DFT results

Q: What does PET-OMat-S (machine-learned potential) give for a neutral Pt vacancy in CaPtP (space group P-3m1) (54-atom cell, from the pure elements)?
A: The ΔE<sub>f</sub> is 1.68 eV.

Q: What does PBEsol give for Ru_Fe in UFe2P2 (space group I4/mmm) (on 1 of 10 sublattice sites)?
A: The cell length a is 3.776 angstrom, the lattice constant c is 9.261 angstrom, the average distance from the dopant site to its 4 nearest neighbors is 2.304 angstrom and the change in average atomic volume is 1.553 %.

Q: What does LDA give for InGaAl2O6 (space group C2/c)?
A: The m<sub>h</sub>* (harmonic average over directions) is 1.038 m_e.

Task: estimate the MACE-MPA-0 (machine-learned potential) result for tetragonal SrFeRhP<sub>2</sub> (space group I-4m2, tetragonal).
Answer: volume 17.7 A^3/atom

Q: What does PBEsol give for orthorhombic Sr<sub>2</sub>Ga<sub>3</sub> (space group Cmcm, orthorhombic)?
A: The electronic density of states near the Fermi level (within about 0.4 eV) is 0.615 states/eV per atom.

Q: What does PET-MAD-S 1.6+D3(BJ) (machine-learned potential) give for monoclinic CuAg<sub>3</sub>Zn<sub>2</sub>Si<sub>2</sub>S<sub>8</sub> (space group C2, monoclinic)?
A: The B<sub>0</sub> is 69 GPa.

Task: estimate the r2SCAN result for AgIr2Cu21 (space group P2/m).
Answer: electronic density of states near the Fermi level (within about 0.4 eV) 0.431 states/eV per atom and mixing energy relative to AgCu<sub>7</sub> and IrCu<sub>7</sub> in the Pmmm structure 8.493 meV per atom

Task: estimate the r2SCAN+D3(BJ) result for the (10-10) surface of ScAgGa (space group P-62m) (6.4 Å film).
Answer: computed energy band gap 0.00 eV

Measurements on PbS (Fm-3m) find a = 5.94 Å (cubic).
Task: estimate the PBEsol result for galena (PbS) (space group Fm-3m).
Answer: cell length a 5.904 angstrom

Task: estimate the WC result for rhombohedral Zr<sub>2</sub>C (space group R-3m, rhombohedral).
Answer: electronic density of states near the Fermi level (within about 0.2 eV) 0.553 states/eV per atom and average Fermi velocity 3.783 10⁵ m/s

Task: estimate the r2SCAN result for aluminum incorporated on the gallium sublattice in trigonal Sr<sub>3</sub>Ga<sub>3</sub>Ge<sub>2</sub>NbO<sub>14</sub> (space group P321, trigonal) (1 of 6 replaced).
Answer: energy of substitution -2.97 eV

Q: What does r2SCAN+rVV10 give for a nanosheet of monoclinic AgCrO<sub>3</sub>F (space group C2/m, monoclinic) (number of layers: 2)?
A: The electron affinity (EA) is 6.13 eV.

Task: estimate the HSE06+D3 result for a nanosheet of orthorhombic YSI (space group Pmmn, orthorhombic) (1-layer).
Answer: computed minimum vertical band gap 3.817 eV and m<sub>h</sub>* (harmonic average over directions) 0.451 m_e

Q: What does revTPSS give for Cr substituting for W in C14 Be2W (space group P63/mmc) (1 in 12) (remark: doubtful: it includes the strain energy of another functional's geometry)?
A: The energy of substitution is 0.46 eV.

Q: What does HSE06 give for silicon incorporated on the oxygen sublattice in modified-fluorite RuO<sub>2</sub> (Si doping level: 12.5%)?
A: The electronic density of states near the Fermi level (within about 0.4 eV) is 0.395 states/eV per atom.

Q: What does rVV10 give for a nanosheet of rhombohedral InAlTe<sub>3</sub> (space group R3m, rhombohedral) (1-layer)?
A: The electronic density of states near the Fermi level (within about 0.2 eV) is 0.370 states/eV per atom.

Q: What does r2SCAN give for the (100) surface of EuC2 (space group I4/mmm) (7.6 Å film)?
A: The work function φ is 3.43 eV.

Q: What does MACE-MPA-0 (machine-learned potential) give for tetragonal Ni<sub>3</sub>GeSe<sub>4</sub> (100) (space group I-42m, tetragonal) (t<sub>film</sub> = 13.4 Å)?
A: The specific surface energy is 0.56 J/m^2.

Task: estimate the PBEsol result for a neutral Zr vacancy in ZrPd6Au2 (space group C2/m) (36-atom cell).
Answer: electronic density of states near the Fermi level (within about 0.4 eV) 0.767 states/eV per atom

Q: What does r2SCAN+rVV10 give for CrB-type YGe (space group Cmcm, orthorhombic)?
A: The electronic density of states near the Fermi level (within about 0.2 eV) is 0.449 states/eV per atom and the average Fermi velocity is 5.184 10⁵ m/s.

Task: estimate the rev-vdW-DF2 result for tetragonal Ti<sub>2</sub>Rh<sub>3</sub> (001) (space group I4/mmm, tetragonal) (t<sub>film</sub> = 22.4 Å).
Answer: work function φ 4.65 eV

Q: What does PBEsol give for orthorhombic CsCNSe (100) (space group Pnma, orthorhombic) (t<sub>film</sub> = 8.1 Å)?
A: The electron affinity (EA) is 1.53 eV.

Q: What does r2SCAN give for platinum incorporated on the nickel sublattice in rhombohedral Mg<sub>2</sub>Ni<sub>3</sub>B (space group R-3m, rhombohedral) (1 of 12 replaced)?
A: The cell length a is 4.873 angstrom, the lattice constant c is 10.27 angstrom, the average distance from the dopant site to its 12 nearest neighbors is 2.580 angstrom and the change in average atomic volume is 2.404 %.

Q: What does PBEsol give for monoclinic Ta<sub>2</sub>W<sub>3</sub>CrN<sub>6</sub> (space group C2/m, monoclinic)?
A: The volume is 9.9 A^3/atom.